Simulation summary

hexagonal gallium monotelluride, free-standing 2D crystal, 3-layer stack by PBE+D3(BJ) → ionization potential 4.7 eV; vs observed: GaTe (C2/m): ionisation energy = 4.95 eV
MoSeTe, sheet by DFT-r2SCAN (remark: doubtful) → ionization potential 5.1 eV
In2Ga3P5 (space group Cm), (010) surface, 4.0 Å film by HSE06@PBE → ionization potential 5.9 eV
Cd2AsI (space group R3m), (11-20) surface, 6.7 Å film by DFT-PBE → ionization potential 5.2 eV
tetragonal Sr2SeS (space group P4/mmm), (110) slab, 12.4 Å thick layer by DFT (LDA) → ionization potential 4.4 eV
layered hexagonal aluminium nitride, (10-10) slab, 11.4 Å thick layer by DFT-r2SCAN → ionization potential 4.8 eV; vs observed: AlN (P63mc): ionisation energy = 9.5 eV (air-exposed epitaxial film, unchanged after sputter and anneal, synchrotron ARUPS)
YScInN3, (010)-oriented film, thickness: approx. 7 Å, indexing: ordered cell by RPBE → ionization potential 3.7 eV
GaAlN2 (space group P3m1), (11-20) surface, 7.9 Å film by HSE06@PBE → ionization potential 6.6 eV
cubic potassium fluoride (KF) (space group Fm-3m), (001) slab, 8.1 Å thick layer by DFT-PBEsol → ionization potential 6.0 eV; vs observed: KF (Fm-3m): ionisation energy = 10.44 eV (photoelectric threshold)
phenacite-type trigermanium tetranitride, (0001) slab, 7.7 Å thick layer by PBE0@PBE → ionization potential 7.2 eV
InBNP (space group R3m), (11-20) surface, 6.8 Å film by DFT-HSE06 → ionization potential 5.3 eV
rhombohedral SnBiSbTe4 (space group R3m), free-standing 2D crystal, 2-layer stack by rev-vdW-DF2 (remark: doubtful) → ionization potential 5.0 eV